Computed values

compound & symmetry & case & theory & remark & result \\
\hline
RaNa$_{4}$P$_{2}$ & R$\bar{3}$m, #166 & under uniaxial strain of -3% in the [1$\bar{1}$00] direction, other dimensions fixed & PET-MAD-S 1.6+D3(BJ) (machine-learned potential) & without LO-TO splitting & highest optical phonon frequency at Γ 280 cm-1 \\
Ga$_{2}$InAlS$_{4}$Se$_{2}$ & P1, #1 & - & hybrid DFT (HSE06) & - & theoretical density 3.862 g/cc; mean nearest-neighbor separation 2.329 Å; lattice parameter a 6.668 Å; lattice parameter b 6.685 Å; unit-cell edge length c 6.757 Å; average distance d$_{avg}$ from In to the 4 nearest atoms 2.507 Å \\
GaBa & R$\bar{3}$m, #166 & +1.5% [11$\bar{2}$0] uniaxial strain & PET-OMat-S (machine-learned potential) & - & elastic strain energy 1.156 meV/atom; σ (uniaxial, tension positive) 0.574 GPa \\
SnGe3S2Se2 & R3m & at 3 GPa & DFT-PBEsol & - & V/N 20.6 Å3/atom \\
CdAuCsSe$_{2}$ & Cmme, #67 & ε$_{biax}$ = -0.75% in the (001) plane & DFT (r2SCAN) & - & elastic strain energy 0.278 meV/atom; mean biaxial stress (tension positive) -0.189 GPa \\
Ga$_{2}$CuAuO$_{4}$ & P$\bar{6}$m2, #187 & - & hybrid DFT (HSE06) & - & computed band gap 1.45 eV \\
sulvanite-type VCu$_{3}$Te$_{4}$ & - & - & PET-OMAD-S+D3(BJ) (machine-learned potential) & - & V/N 22.7 Å3/atom \\
Cu$_{4}$MgP$_{2}$ & P4$_{2}$/mnm, #136 & (001) biaxial strain, ε$_{∥}$ = -2.4%, ε$_{⊥}$ = 0 & DFT (r2SCAN) & - & mean nearest-neighbor separation 2.315 Å; minimum distance from Mg to its nearest neighbors 2.690 Å; longest Mg bond length in the first coordination shell 3.140 Å \\